formula; space group; theory; computed energy difference ΔEg between the smallest direct and fundamental band gaps in TASK [eV]
BaSiN2; Cmce; TASK; 0.17
BaZn2O3; Cmc21; TASK; 0.00
Ba2YAg5S6; C2/m; TASK; 0.16
Ba5Si2N6; P212121; TASK; 0.07
Ba2CaSeO6; Fm-3m; TASK; 0.00
HfSnO4; Cmmm; TASK; 0.00
Sc4Ti3O12; P-1; TASK; 0.00
CaGa4O7; C2/c; TASK; 0.00
K2Ga4O7; P-31m; TASK; 0.04
tetragonal CsReO4; I41/amd; TASK; 0.00
SrYScTe4; Pnma; TASK; 0.00
MgInGaTe4; I-4; TASK; 0.21
Ag2BeSiS4; I-4; TASK; 0.15
Na3CuO2; P42/mnm; TASK; 0.00
Li2HfWO6; R3; TASK; 0.07
orthorhombic MgGeN2; Pna21; TASK; 0.00